Computed values

r2SCAN+rVV10 run on α-cristobalite SiO2(101) surface with 4.9 single silanol groups per nm², Hf atom (in C10H25HfN2O; bonded to O and 2 N, and to 2 O of the surface) of the adsorbed product of the step O-Hf(NEtMe)3* + tBuOH → O-Hf(NEtMe)2(OtBu)* + HNEtMe (earlier: Hf(NEtMe)4 binds at O-H and loses NEtMe as HNEtMe), adsorbate coverage of 0.61 per nm² (remark: the product may have lower forms) finished: bond length Hf-O = 2.00 Å, shortest bond length Hf-N = 2.02 Å, longest bond length Hf-N = 2.05 Å, shortest bond length Hf-O (to the surface) = 1.98 Å, longest bond length Hf-O (to the surface) = 2.53 Å, height above the adsorbate-free surface's top heavy atom = 1.4 Å
r2SCAN+rVV10 run on Si(100)-(2×1), with one H on each dimer atom, Hf atom (in C3H9HfO3; bonded to 3 O, and to Si of the surface) of the adsorbed product of the step Si-H* + Hf(OMe)4 → Si-Hf(OMe)3* + MeOH, coverage 0.85 per nm² (remark: the product may have lower forms) finished: bond length Hf-O = 1.90 Å, bond length Hf-Si (to the surface) = 2.71 Å, height above the adsorbate-free surface's top heavy atom = 2.7 Å